{"compound": "CO2* → CO* + O* on Al/Ni-terminated NiAl(110)", "method": "rev-vdW-DF2", "transition-state O–C bond length for the bond being broken [Å]": 1.78, "rigid-slab imaginary frequency at the first-order saddle point, given as a positive number [cm⁻¹]": 335, "transition-state net Bader charge of the adsorbate [e]": -1.35, "zero-point energy correction to the forward activation energy [eV]": -0.04}